First-principles data

[r2SCAN ΔSCF on r2SCAN+rVV10 geometries] (001)-oriented monoclinic HfO₂ after surface hydroxylation (7.6 × 10¹⁴ OH/cm² in bridging sites), O atom (bonded to Mo; accepting an H bond from O) of intact adsorbed MoO2Cl2, adsorption density 0.95 nm⁻² (remark: not checked against measurements): O 1s binding energy minus that of O bonded to Mo in gaseous MoO₂Cl₂ = -1.85 eV, initial-state contribution to the O 1s core-level shift relative to O bonded to Mo in gas-phase MoO₂Cl₂ = -0.36 eV, final-state component ΔE_final of the O 1s shift from O bonded to Mo in MoO₂Cl₂ gas = -1.49 eV
[PW6B95-D3(BJ)//ωB97X-D3(BJ)] exchange reaction RuF₅(g) + SiH₂I₂(g) → RuF₄I(g) + SiH₂FI(g) (remark: not checked against measurements): H(products) − H(reactants) at 298 K = -176.6 kJ mol⁻¹
[CCSD(T)//ωB97X-D3(BJ)] gas-phase dissociative electron attachment e⁻ + SnMe3(NHMe) → SnMe3⁻ + NHMe (remark: not checked against measurements): Eth (thermochemical, 0 K) = 1.42 eV
[DFT-r2SCAN] amorphous gallium-zinc oxide (5:1 Ga:Zn), O atom (bonded to 2 Ga and 1 Zn at 1.81 to 2.00 Å) (the lower in coupling of 2 such), pristine structure from quench run 8 (remark: such values missed their lab check; a learned potential made the glass): ¹⁷O NMR quadrupolar coupling parameter C_Q = -2.83 MHz, quadrupolar asymmetry parameter ηQ = 0.86
[transition-state theory on RPBE with r2SCAN+rVV10's prefactor] single Ir atom adsorbed at a close-packed step of Ag(100) (remark: the same calculation in r2SCAN+rVV10 missed its lab check on barriers; the adatom is metastable, as it's lower once it enters or rearranges the surface): per-path rate constant for interlayer hopping down the step at 25 °C = 3.6e-09 s⁻¹, per-path rate constant for interlayer hopping down the step at 100 °C = 6.2e-05 s⁻¹, per-path rate constant for interlayer hopping down the step at 250 °C = 4.2 s⁻¹, per-path rate constant for interlayer hopping down the step at 400 °C = 2000 s⁻¹
[HSE06 on r2SCAN geometries] amorphous gallium-zinc oxide (2:1 Ga:Zn), Zn atom (bonded to 4 O at 1.89 to 2.12 Å), pristine structure from quench run 5 (remark: such values missed their lab check; a learned potential made the glass): ⁶⁷Zn quadrupolar coupling constant C_Q = 25.2 MHz
[r2SCAN+rVV10] calcium-substituted zincblende AlN with a cation-site dopant fraction of 12.5% balanced by vacancies at 4.17% of the nitrogen positions, fully relaxed Al₄₂Ca₆N₄₆ supercell, one special quasi-random structure (remark: the same calculation in HSE06 missed its lab check): calculated band-gap energy (counting any defect levels) = 1.3 eV
[r2SCAN+rVV10] polar orthorhombic HfO₂ (space group 29) with cation-site Sc at 6.25% and compensating O vacancies on 1.56% of the O sublattice, polar-phase (111) in-plane lattice, ε∥ = -2%, this phase in its lowest-energy epitaxial orientation, single quasirandom Hf₃₀Sc₂O₆₃ supercell: unit-cell volume per cation site = 32.40 Å3, average biaxial film stress σf (compressive negative) = -8.4 GPa
[rev-vdW-DF2] cluster of 4 Zn atoms on a single layer of 1T-PtSe₂, unreacted with the surface (remark: the same calculation in r2SCAN+rVV10 missed its lab check; the flat form isn't level): ΔE(upright or heaped − flat-lying) = 0.15 eV
[r2SCAN on r2SCAN+rVV10 geometries] α-cristobalite SiO2(101) with 2.4 OSiMe3 and 2.4 OH per nm², Si atom (in a molecule with no bond to the surface; bonded to 3 O and C) of intact adsorbed (3-aminopropyl)triethoxysilane, coverage 0.61 per nm² (remark: one of several forms of this termination): atoms-in-molecules (AIM) charge on Si in the ground state = 3.09 e, Bader charge of Si with the core hole (hole charge included) = 2.95 e, gain in QTAIM electron population of the adsorbate due to the core hole (exaggerates the charge transfer) = 0.07
[r2SCAN+rVV10] shorted metal-ferroelectric-metal structure of Pca2_1 HfO₂(001) with W(110) as top and bottom electrodes, film 10 cation planes thick, W (bcc) strained to fit the film, abrupt monodomain interfaces, cubic-fluorite reference for polarization, planes numbered starting from the interface P leaves (remark: not checked against measurements): Bader charge averaged over the cations in cation plane 7 = 2.66 e, Bader charge averaged over the cations in cation plane 8 = 2.66 e, Bader charge averaged over the cations in cation plane 9 = 2.65 e, Bader charge averaged over the cations in cation plane 10 = 2.29 e
[ωB97M-V//r2SCAN+rVV10] (111) surface of germanium with one F atop every top-layer Ge atom, etch step (*Ge)2GeF2 + Cl2(g) → (*Ge)GeClF2 + *GeCl (Cl2 breaking the Ge-Ge back bond; once the site has reacted with 1 F2), surface unit cell of 1.25 nm² (remark: r2SCAN+rVV10 missed its lab check on barriers; a lower path may exist; an adsorbed atom starts beneath the surface; its electronic state is in doubt; other bonds change too): reverse barrier = 2.75 eV
[rev-vdW-DF2//r2SCAN+rVV10] initially unpassivated, dimerized silicon (100) in the buckled p(2×2) structure, after adsorbing 13.5 iodine atoms per nm², reaction 1/2 I2(g) → I(surface), surface unit cell of 1.18 nm² (remark: r2SCAN+rVV10 missed its lab check on metals; a rebuilt layer, which a real surface needn't reach): mean energy change of the reaction on going from zero to this coverage = -0.97 eV, incremental reaction energy, averaged from 10.2 per nm² up to this coverage = -0.29 eV
[r2SCAN+rVV10] α-Al₂O₃(0001) hydroxylated to 15.3 bridging OH/nm², reaction O-H* + GeH4 → O-GeH3* + H2 (first ligand exchange), 1.37 nm² surface cell (remark: this method missed its lab check on barriers): intrinsic activation energy (adsorbed state to transition state) = 2.05 eV, energy of the activated complex with the isolated reactants taken as zero = 1.77 eV, Ea,rev (from adsorbed products) = 1.83 eV, overall energy barrier including desorption (largest rise from any state to a subsequent one) = 2.05 eV
[transition-state theory on RPBE with r2SCAN+rVV10's prefactor] a single W adatom on Al(111) with Ru in a quarter of its top layer (remark: not checked against measurements; the search for paths was incomplete; a lower route may have been missed; a lower site may have been missed; the adatom is metastable, as it's lower once it enters or rearranges the surface; a saddle lies slightly off the traced path; the adatom is partly embedded, or the surface buckles under it; probably depends on the cell's size; functionals disagree on its spin; the added element's arrangement is assumed; the prefactor is assumed, and may be tenfold off): rate constant kex(25 °C) per path for exchange with a surface atom = 1.4e+11 s⁻¹, rate constant kex(100 °C) per path for exchange with a surface atom = 2.9e+11 s⁻¹
[rev-vdW-DF2] surface reaction SiHCl₃(ads) → SiHCl₂(ads) + Cl(ads) on Co/Si-terminated CoSi(100) initially covered with CH₂CHCH₂ at 3.4 per nm², 1.17 nm² surface supercell (remark: not checked against measurements; the layer rearranges into a higher form than its reference, and a lower one may exist): reaction energy at infinite separation of the adsorbed species = -0.37 eV